Simulation summary

Ni2CuGa (P4/mmm)
functional: DFT (r2SCAN)
volume per atom: 11.3 Å3/atom

orthorhombic CaMg₆Ni₆ (No. 71)
functional: DFT (r2SCAN)
reflectivity at 450 nm: 49 %
reflectivity at 550 nm: 54 %
reflectivity at 633 nm: 62 %
reflectivity at 650 nm: 63 %

rhombohedral Ag₅Cl₈Na₃ (No. 166)
functional: DFT (r2SCAN)
enthalpy of formation: -1.18 eV/atom

monoclinic Ga₄La₃Pt₇ (No. 12)
functional: DFT (r2SCAN)
C_abs/V of a small sphere in water (400–700 nm): 15 μm²/μm³
C_abs/V of a small sphere in water (700–1350 nm): 5.7 μm²/μm³

monoclinic Ca₂GePd₆ (No. 12)
functional: DFT (r2SCAN)
electronic DOS at the Fermi energy: 0.25 per eV per atom

tetragonal La₂MgOSc (No. 123)
functional: DFT (r2SCAN)
L*: 81
CIELAB red-green coordinate a*: -1
CIELAB b* (+ yellow, − blue): 5
chroma (C*ab): 5

NiAl2Br8 (C2/c)
functional: r2SCAN+U+rVV10
energy above the convex hull: 10 meV per atom
ρ: 3.89 g/cm^3

Sr2Au6Sn3 (P-62m)
functional: DFT (r2SCAN)
ρλ product along the least favorable axis: 31.5 ×10⁻¹⁶ Ω m²

rhombohedral K₃La₃O₈Zr (No. 166)
functional: hybrid DFT (HSE06)
calculated band gap Eg: 5.01 eV

AgTcO4Br (C2/m)
functional: DFT (r2SCAN)
electron effective mass m*: 2.30 m_0

monoclinic C₂Cl₂O₄Pb₂ (No. 12)
functional: r2SCAN shifted to the HSE06 gap
E_onset (direct absorption, α = 1/μm): 4.37 eV
calculated onset energy in excess of the band gap Eg: 0.09 eV
E_onset (direct absorption, α = 10/μm): 4.51 eV
direct absorption coefficient at 589 nm: 0.00 per μm
ideal solar conversion efficiency of a 0.5 micron thick PV cell without phonon-assisted absorption: 0.0 %

cubic BaF₆Ge (No. 225)
functional: DFT (r2SCAN)
Pugh's ductility index (B/G): 2.93
P-wave velocity VP: 4.59 km s⁻¹
vt: 2.22 km s⁻¹
vm: 2.50 km s⁻¹
ΘD: 269 K
minimal lattice thermal conductivity (k_min): 0.66 W/(m K)

monoclinic C₁₀H₁₀Cl₄N₄Zn (No. 15)
functional: hybrid DFT (HSE06)
calculated band gap Eg: 4.69 eV

cubic Cl₆CrCs₂Na (No. 225)
functional: hybrid DFT (HSE06)
calculated band gap Eg: 3.83 eV

tetragonal Ba₉Ge₄O (No. 87)
functional: DFT (r2SCAN)
C11: 41.2 GPa
C12: 14.9 GPa
C13: 19.2 GPa
C33: 56.4 GPa
C44: 16.9 GPa
C66: 15.5 GPa

orthorhombic Ni₅PtRh₆ (No. 65)
functional: DFT (r2SCAN)
electronic DOS at the Fermi energy: 1.12 per eV per atom

Y4GaPSe2 (P2/m)
functional: DFT (r2SCAN)
nearest-neighbour Y–P distance: 2.82 Å
nearest-neighbour Y–Ga distance: 2.84 Å
nearest-neighbour Y–Se distance: 2.92 Å

tetragonal GeSnTe₂Zr₂ (No. 115)
functional: DFT (r2SCAN)
nearest-neighbour Sn–Ge distance: 2.82 Å
nearest-neighbour Zr–Sn distance: 3.00 Å
nearest-neighbour Zr–Te distance: 3.02 Å

triclinic Cr₅O₂₄P₆Zn₂ (No. 2)
functional: r2SCAN+U
number of 3d electrons per zinc atom in filled states: 9.9
occupied Zn 3d band centre relative to the VBM: -6.77 eV
number of 3d electrons per chromium atom in filled states: 4.1
occupied Cr 3d band centre relative to the VBM: -4.04 eV
number of 3p electrons per phosphorus atom in filled states: 1.0
occupied P 3p band centre relative to the VBM: -8.04 eV

tetragonal Au₃Pd₄Zn (No. 139)
functional: DFT (r2SCAN)
remark: metallic, and in good metals electrons carry most of the heat
Pugh's ductility index (B/G): 6.15
P-wave velocity VP: 3.62 km s⁻¹
vt: 1.32 km s⁻¹
vm: 1.50 km s⁻¹
ΘD: 179 K
minimal lattice thermal conductivity (k_min): 0.56 W/(m K)

cubic FeMoTa₂ (No. 225)
functional: DFT (r2SCAN)
remark: metallic, and in good metals electrons carry most of the heat
Pugh's ductility index (B/G): 2.04
P-wave velocity VP: 5.13 km s⁻¹
vt: 2.79 km s⁻¹
vm: 3.11 km s⁻¹
ΘD: 372 K
minimal lattice thermal conductivity (k_min): 0.96 W/(m K)

monoclinic AgBr₆CeK₂ (No. 14)
functional: r2SCAN+U
occupied Ce 4f band centre relative to the VBM: -0.13 eV
number of 4p electrons per bromine atom in filled states: 5.5
occupied Br 4p band centre relative to the VBM: -2.38 eV

hexagonal Co₃GeY₂ (No. 194)
functional: DFT (r2SCAN)
unscreened intraband plasma energy: 2.43 eV
minimum unscreened plasma energy over polarizations: 2.08 eV
ħω of the lowest plasmon: 15.49 eV
−Re(ε)/Im(ε) at a wavelength of 633 nm: 0.03
opaque-surface solar absorptance α_sol: 43 %
T_lum (film thickness 10 nm): 22 %

tetragonal In₂LaSc (No. 123)
functional: DFT (r2SCAN)
C_abs/V of a small sphere in water (400–700 nm): 18 μm²/μm³
C_abs/V of a small sphere in water (700–1350 nm): 4.6 μm²/μm³